First-principles data

## MoVSi2Ge2 in Aem2
PET-OMat-S (machine-learned potential) results
polycrystalline transverse sound velocity: 4.284 km/s
Debye temperature (elastic): 581.5 K

## Zn2Si2PSb3 in C2
PBEsol results
polycrystalline transverse sound velocity: 2.707 km/s
Debye temperature (elastic): 307.5 K

## Mo2WPt6Cu2Ni in Amm2
EAM (force field) results
polycrystalline transverse sound velocity: 1.628 km/s
Debye temperature (elastic): 225.2 K

## PtK2I2Br2 in Cmmm
MACE-MPA-0+D3(BJ) (machine-learned potential) results
polycrystalline transverse sound velocity: 1.296 km/s
Debye temperature (elastic): 129.0 K

## Ti2Co3IrPt2 in C2/m
MACE-MPA-0 (machine-learned potential) results
polycrystalline transverse sound velocity: 3.100 km/s
Debye temperature (elastic): 430.5 K

## GaAl3Pt2Sr2Si2 in C2
PET-OMat-S (machine-learned potential) results
polycrystalline transverse sound velocity: 2.586 km/s
Debye temperature (elastic): 316.2 K

## Ba3Zn2NiO6 in C2
rigid-ion Morse (force field) results
polycrystalline transverse sound velocity: 2.262 km/s
Debye temperature (elastic): 292.9 K

## ZnCd3Te2Se2 in C2
PET-OMat-S (machine-learned potential) results
polycrystalline transverse sound velocity: 1.746 km/s
Debye temperature (elastic): 184.9 K